First-principles data

compound  space group  system  functional  remark  result
gaseous ReO3(NH2)  -  -  PBE0-D3(BJ)  -  r(Re-O) between the central atom and the ligand 1.691 Å; r(Re-N) between the central atom and the ligand 1.905 Å; IAO partial charge of the central Re atom 2.05 e; Bader partial charge on the Re centre 2.88 e
gaseous ReOF2  -  name: difluorooxorhenium  binary-encounter-Bethe (BEB) theory on Hartree-Fock orbitals with an ωB97M-V threshold  not checked against measurements; Hartree-Fock's electronic state may differ from DFT's  maximum total electron-impact ionization cross section 7.12 Å²; electron kinetic energy at the ionisation cross-section peak (E_peak) 104 eV
surface-bound SiBrCl on silicon-terminated C54-TiSi2(111)  -  -  r2SCAN+rVV10//rev-vdW-DF2  the same calculation in rev-vdW-DF2 missed its lab check; some starts fell apart, so it may be short-lived  energy of formation from HCl(g), SiH4(g), HBr(g) and H2(g) -2.17 eV
AlN(10-10) surface with every topmost Al capped by one NH2 and every topmost N by one H  -  surface N atom (bonded to H and Al, and to Mo of the adsorbate; level with the adsorbate-free surface's top heavy atom) beside the adsorbed product of the step N-H* + MoO2Cl2 → N-MoO2Cl* + HCl, coverage 1.08 per nm²  HSE06 ΔSCF on r2SCAN+rVV10 geometries  its lab check passed, but had no case like this; the product may have lower forms  BE(N 1s) relative to E_vac of the surface prior to adsorption (single-line experimental calibration) 401.38 eV; N 1s binding energy shift relative to the substrate peak 0.44 eV
SiH3Br* → SiH2Br* + H* on Si-terminated TiSi(210) (b < c < a)  -  -  RPBE//rev-vdW-DF2  it probably has a faster way to split  activation energy (Ea) relative to the adsorbed reactant state 0.18 eV; saddle-point energy with respect to the gaseous reactant -0.45 eV
amorphous Al2O3 with 7.2 OH groups/nm²  -  surface O atom (bonded to H and 2 Al; donating an H bond to O; 2.6 Å below the adsorbate-free surface's top heavy atom) beside intact adsorbed HfI4, coverage 0.90 per nm²  r2SCAN on r2SCAN+rVV10 geometries  one small patch, and a learned potential made the glass; the surface is metastable, as it has a lower form; a bond of the surface opens  O Bader charge (ground state) -1.55 e; final-state Bader charge of O, including the core-hole charge -0.94 e
InGaZnO4  P2/m, no. 10  Ga-site vacancy neighboring a Sn-on-In substitution, with its cations ordered, in its lowest form at each charge  HSEsol  not checked against measurements  relaxation volume ΔV_rel of the -2 charge state, Fermi energy at the valence band edge 1.9 Å^3; relaxation volume at charge -2, Fermi level at the bottom of the conduction band -5.4 Å^3; strain derivative of the defect formation energy, dE_f/dε, for biaxial tension in the (001) plane, q = -2, EF at the VBM -163 meV/%; dE^f/dε under [100] uniaxial tension, charge state -2, EF = EV -17 meV/%
β-Si3N4  -  Sb-on-Si substitution, charge 0, spin 1/2, about Cs symmetry, nucleus: N with 2 Si at 1.67 to 1.70 Å and 1 Sb at 2.03 Å, 2.03 Å from the atom with the most spin, mean of 2 alike  hybrid DFT (HSE06)  this charge is never the stable one  atomic p spin population ρp (PAW sphere) 0.144 electrons
amorphous In-Ga-Zn oxide (In:Ga:Zn = 10:1:1)  -  metal with a share of the trapped electrons at an O vacancy (charge 0)  LAK ΔSCF on r2SCAN geometries  not checked against measurements; a learned potential made the glass; most sites may ionize in a larger cell; some sites include a lasting rearrangement of the glass  In 3d BE shift vs. the defect-free film's In mean (average of the 9 sites with 5 O as bonded neighbors) -0.33 eV
Hg3NbF6  P-31m, no. 162  r2SCAN structure  PBEsol + Boltzmann transport with a constant mean free path  the same calculation in r2SCAN missed its lab check; without dispersion, so weakly bound layers or chains may lie too far apart; the mean Hall coefficient's sign depends on the scattering that is assumed; may not be converged; so anisotropic that a polycrystal's value can lie far from the mean; numerically unsure, as it hardly conducts in one direction  ordinary Hall effect (OHE) coefficient in a weak a-axis magnetic field at 295 K (negative for electrons) -2.35 ×10⁻¹⁰ m³/C; weak-field ordinary Hall constant at 295 K for a c-axis field (positive if hole-like) -2.15 ×10⁻¹⁰ m³/C; directional mean of the ordinary Hall coefficient for ωcτ ≪ 1 at 295 K (RH < 0 for electrons) -2.28 ×10⁻¹⁰ m³/C
HfF4(100) with an extra HfF4 formula unit  -  reaction Hf(NH3)* + 4 F* → HfF4(NH3)(g) at the added Hf atom (originally bonded to 6 F), 1.52 nm² cell  HSE06-D3(BJ)//r2SCAN+rVV10  not checked against measurements  energy to desorb the etch product 2.24 eV
amorphous oxide with a metal composition of In:Ga:Zn = 1:3:2  -  Zn atom (bonded to 5 O; 3.36 Å from the defect) at an O vacancy holding one H (charge -1; as H on metal; the missing O was bonded to 3 Ga; nearest metals Ga at 1.4 Å, In at 2.1 Å, Zn at 2.4 Å, Ga at 3.3 Å and Ga at 3.4 Å)  DFT (r2SCAN)  such values missed their lab check; a learned potential made the glass; metals trap two of the electrons, and in HSE06 such forms are almost never as stable as charge +1  ⁶⁷Zn NQCC (C_Q) -11.0 MHz; quadrupolar asymmetry parameter ηQ 0.84
gaseous GaClI2  -  name: chlorodiiodogallium  ωB97X-D3(BJ)  -  ZPE 0.078 eV
substitutional Co atom in the top layer of Ir(100)  -  -  RPBE on rescaled rev-vdW-DF2 geometries  the same calculation in rev-vdW-DF2 missed its lab check on pure metals; the real surface reconstructs, unlike this one  energy change on replacing one Ir with Co (solid Ir and ferromagnetic solid Co reservoirs) 0.02 eV; energy change on moving the impurity to this site from an equivalent site 3.8 Å below the surface -0.12 eV
diamond (C)  -  N interstitial, charge 0, spin 1/2, about C2v symmetry, nucleus: C with 1 N at 1.38 Å and 3 C at 1.49 to 1.60 Å, 2.17 Å from the atom with the most spin, mean of 2 alike  r2SCAN on HSE06 geometries  in a test radical the isotropic part was over 25% off the all-electron value  A_iso(¹³C) 63.3 MHz; axial component b of the carbon-13 hyperfine tensor (A∥ = a + 2b) 5.27 MHz
amorphous SiOCN containing 11 atomic percent hydrogen (modeled as Si40O40N18C10H14)  -  one CH4 molecule, at one cell's lowest site, centred 2.6 Å from the nearest atom of the undisturbed glass, closest contact H to H 2.35 Å, at rest  r2SCAN+rVV10  the glass is a bond-switching model  7th highest harmonic vibrational wavenumber of the guest in the rigid glass 1320 cm^-1; 8th highest harmonic vibrational wavenumber of the guest in the rigid glass 1310 cm^-1; 9th highest harmonic vibrational wavenumber of the guest in the rigid glass 1300 cm^-1; 10th highest harmonic vibrational wavenumber of the guest in the rigid glass 180 cm^-1; 11th highest harmonic vibrational wavenumber of the guest in the rigid glass 150 cm^-1; 12th highest harmonic vibrational wavenumber of the guest in the rigid glass 110 cm^-1
amorphous In-Ga-Zn oxide (In:Ga:Zn = 3:1:1)  -  O atom (bonded to 2 In, 1 Ga and 1 Zn; 3.64 Å from the defect) at an O vacancy (charge +2; the missing O was bonded to 2 In, 1 Ga and 1 Zn; nearest metals Zn at 2.1 Å, In at 2.5 Å, In at 2.5 Å, Ga at 2.7 Å and In at 3.5 Å)  DFT (r2SCAN)  such values missed their lab check; a learned potential made the glass; includes a lasting rearrangement of the glass  NQCC C_Q for ¹⁷O -3.05 MHz; quadrupolar asymmetry parameter ηQ 0.76
B-Ta2O5  C2/c  Mo on Ta's site  r2SCAN with HSE06 band edges  -  zero-phonon line energy E_ZPL for capture of a hole by the defect with charge 0 3.04 eV; reorganisation energy λ for hole capture by a centre of charge 0 0.92 eV; mean phonon energy of the q → q + 1 hole-capture transition with q = 0 83 meV; lower bound on the HR factor for hole capture at charge 0 11.0; classical activation energy for non-radiative capture of a hole by the defect with charge 0 1.23 eV; FWHM at 300 K of the luminescence from hole capture by a centre of charge 0 0.68 eV
CuAl2  I4/mcm, no. 140  free-standing (110) nanofilm (thickness 1.84 nm), 17 atomic layers, both faces Al-terminated and cut 1.35 Å above the next Al layer, with 4.9 O atoms/nm² adsorbed in an ordered layer on the top face, 300 K, current along [1-1-1]  DFT (r2SCAN)  not checked against measurements  ballistic conductance per unit width 13.6 G₀/nm; G_ballistic/A 0.573 ×10¹⁵ S/m²; ratio of ballistic conductance per cross-sectional area to that of the bulk 0.600; ratio of electrical conductivity to that of the bulk for a common constant relaxation time 0.396; ballistic conductance normalized to the clean-film value in the same crystallographic direction 0.761
cyclo[C(CH2CH3)(SiCl2)CHCHCHCH]* to cyclo[C(CH2CH3)(SiCl)CHCHCHCH]* + Cl* over Ni-terminated δ-Ni2Si(100) (axes b < a < c)  -  -  RPBE//rev-vdW-DF2  not checked against measurements  reaction energy E_rxn, non-interacting separate adsorbates 0.00 eV
tetragonal SnO2 (P42/mnm) doped with 5.7×10²⁰ cm⁻³ W (2.08% of the Sn sites)  -  periodic array of neutral dopants, at the undoped r2SCAN lattice, no spin-orbit coupling  DFT (r2SCAN)  not checked against measurements  projection of the CBM state onto W 2.4 %; minority-spin CBM minus majority-spin CBM -0.014 eV
NHN* → NH* + N* on Rh(111)  -  -  rev-vdW-DF2  this method missed its lab check  activation energy (Ea) relative to the adsorbed reactant state 0.98 eV
AlCl3 on am-HfO2 with a surface OH concentration of 6.7×10¹⁴ cm⁻²  -  coverage 0.84 per nm², intact  r2SCAN+rVV10  one small patch, and a learned potential made the glass; a bond of the surface opens  surface deformation energy 0.99 eV; molecular deformation energy on adsorption 0.85 eV; interaction energy (E_int) of the distorted fragments, adsorbate and surface -4.79 eV; nonlocal dispersion contribution to the adsorption energy -0.37 eV; change in zero-point energy upon adsorption 0.04 eV; highest harmonic ν̃ of the adsorbate 757 cm^-1
gaseous IrCp(PF3)⁺  -  cation of: (cyclopentadienyl)(trifluorophosphine)iridium  ωB97M-V//ωB97X-D3(BJ)  -  spin multiplicity of the lowest electronic state 2
amorphous-phase Si2N2O  -  one Kr atom, at one cell's bottleneck, in a ring of 6 Si, 5 N and 1 O atoms, centred 1.81 Å from the nearest atom of the undisturbed glass, closest contact Kr to N 2.46 Å  rev-vdW-DF2 on r2SCAN+rVV10 geometries  not checked against measurements; a learned potential made the glass  activation energy for permeation, from the gas phase to the top of the easiest path through the glass 5.74 eV; diffusion activation energy ED (maximum along the most favourable pathway through the glass, measured from the most stable site) 4.20 eV
O_3≡Si• defect near the interface of SiO2 on the polar faces of 4H-SiC  -  4.6 Å into the amorphous SiO2 from interface 1, the Si face, (0001), of 4H-SiC against SiO2, total charge +1, reaction: Si-H + H on an anion → bare Si + H2  HISS + transition-state theory with a kT/h prefactor  one path at one site in one model; the bonds that change differ from those named; the same calculation in HSE06 missed its lab check  log10 of the forward rate constant (s⁻¹) from the ZPE-corrected barrier at 125 °C -1.4; log10 of the forward rate constant (s⁻¹) from the ZPE-corrected barrier at 400 °C 4.7; base-10 logarithm of the reverse rate constant (s⁻¹) including zero-point energy at 125 °C 1.7; base-10 logarithm of the reverse rate constant (s⁻¹) including zero-point energy at 400 °C 6.5
atomic O adsorbate/Al3Sc(111) (mixed Al/Sc termination)  -  -  optB88-vdW//rev-vdW-DF2  the same calculation in rev-vdW-DF2 missed its lab check  formation energy w.r.t. H2O(g) + H2(g) -2.37 eV
HCOOH on clean α-MoO3(010)  -  coverage 0.77 per nm², intact  HSE06-D3//r2SCAN+rVV10  -  adsorption energy, negative when adsorption is favourable -0.37 eV
cleavage of fluorine from surface-bound SiF4, with SiF3 and F both staying adsorbed, on tetragonal MoSi2(112) terminated by silicon  -  -  RPBE//rev-vdW-DF2  DFT didn't follow the whole path  activation energy (Ea) relative to the adsorbed reactant state 1.16 eV; saddle-point energy with respect to the gaseous reactant 1.23 eV
non-polar orthorhombic (Pbcn) HfO2 with Ca on 3.12% of the cation sites, compensating vacancies on 1.56% of the O sites and uncompensated vacancies on 1.56% of the O sites  -  stress-free, one quasi-random Hf31CaO62 cell  DFT (PBEsol)  not checked against measurements  energy difference from the polar Pca2_1 phase, E − E(Pca2_1) 87.8 meV per formula unit
NH2O⁻-mediated Si–O bond scission in the SiO2 model cluster Si(OH)2F-OSiH3 in water  -  3 further explicit waters, etchant at 1 mol/L, associative path  r2SCAN-D4/SMD//B3LYP-D4  this method missed its lab check  G_rel of the reactant complex (RC) at 25 °C, with the infinitely separated reactants set to zero -43.6 kJ mol⁻¹; Gibbs free energy of the first transition state (Si-O bond formation) relative to the separated reactants at 25 °C -7.1 kJ mol⁻¹; Gibbs free energy change for forming the intermediate adduct from the separated reactants at 25 °C -30.6 kJ mol⁻¹; Gibbs free energy change ΔG on going from the separated reactants to the second TS (Si–O scission) at 25 °C 19.1 kJ mol⁻¹; Gibbs free energy of the product complex relative to the separated reactants at 25 °C -25.6 kJ mol⁻¹
an O vacancy near the interface of amorphous HfO2 on amorphous InGaZnO4  -  0.0 Å into the amorphous HfO2 from interface 1, at a site bonded to 2 Hf + 1 In + 1 Zn  hybrid DFT (HSE06)  one site in one model; one charge is only metastable; includes a wider rearrangement of the stack; not converged with the cell's size; this method missed its lab check  Fermi level above the amorphous InGaZnO4 VBM at which charge states +1 and 0 have equal formation energy 2.69 eV; separation between the amorphous InGaZnO4 conduction-band edge and the +1/0 trap level, EC − Et -0.06 eV; Fermi level above the amorphous HfO2 VBM at which charge states +1 and 0 have equal formation energy 2.42 eV; separation between the amorphous HfO2 conduction-band edge and the +1/0 trap level, EC − Et 3.13 eV